DFT results

amorphous In-Ga mixed oxide with a molar In-to-Ga ratio of 1:1, O atom (bonded to 2 In and 1 Ga at 1.85 to 2.23 Å), defect-free, quenched sample 3 / r2SCAN meta-GGA (remark: such values missed their lab check; a learned potential made the glass) / oxygen-17 quadrupolar coupling C_Q: -4.38 MHz / asymmetry parameter η of the electric field gradient tensor: 0.78
glassy SiO_x at x = 1.5 (Si44O66 structural model), reaction Si-Si + H2O → Si-OH + H-Si of one molecule with one Si-Si bond, at one 2.31 Å bond picked as typical, with the attacked Si bonded to 1 O and 3 Si, and the leaving Si to 3 O and 1 Si at angles of 105°, 111° and 116° to the bond / PBE0-D3(BJ) on r²SCAN+rVV10 geometries (remark: the same calculation in r2SCAN+rVV10 missed its lab check on reaction energies; the glass is a bond-switching model) / ΔE_r with respect to the isolated gas molecule and the empty glass host (exothermic if < 0): -0.20 eV
Mo(N(CH3)2)4 adsorbed on Si-terminated tetragonal MoSi2(112) precovered with 6.1 Cl per nm², 1.65 nm² cell / rev-vdW-DF2 (remark: this method missed its lab check on clean surfaces; the surface itself rearranges; includes a transfer of charge that depends on the cell, and is probably overstated; the search may have missed a lower arrangement of the layer; may include a further rebuilding of the surface) / binding energy to the surface (negative if bound): -1.84 eV
InGaZnO4 (amorphous), O atom (bonded to 1 In and 3 Ga at 1.87 to 2.21 Å), defect-free, quenched sample 4 / r2SCAN meta-GGA (remark: such values missed their lab check; a learned potential made the glass) / oxygen-17 quadrupolar coupling C_Q: 2.05 MHz / asymmetry parameter η of the electric field gradient tensor: 0.28
the gas-phase dissociation In(allyl)2 → In(allyl) + allyl / B2GP-PLYP-D3(BJ)//ωB97X-D3(BJ) (remark: not checked against measurements; a structure keeps a stray imaginary mode) / BDE(0 K): 0.27 eV
Sn(OtBu)4 adsorbed on bare Cu(111), coverage 0.67 per nm², reacted: split into SnC12H27O3 (on Cu) and C4H9O (on Cu), 1 Sn-O bond opened / rev-vdW-DF2 (remark: the same calculation in r2SCAN+rVV10 missed its lab check; other products may be lower) / energy change on reactive adsorption of the gas-phase molecule (negative if exothermic): -2.78 eV
ruthenium vacancy at the aluminum-terminated (100) face of RuAl in the CsCl structure, ideal cut, lowest-energy termination / DFT (PBEsol) (remark: not checked against measurements; uses lower magnetic states in which it wasn't relaxed) / E_f^eff at 300 °C (relative to stoichiometric bulk): 1.50 eV
H at an interstitial site in amorphous In-Ga oxide (In:Ga = 1:2 at. ratio), charge -1, with H bonded to Ga at 1.55 Å, and 2.63 Å from the nearest O / r2SCAN meta-GGA (remark: a learned potential made the glass; this method's wavenumbers just missed their lab check) / highest H vibrational frequency in the harmonic approximation: 1940 cm⁻¹ / Bader charge of H: -0.40 e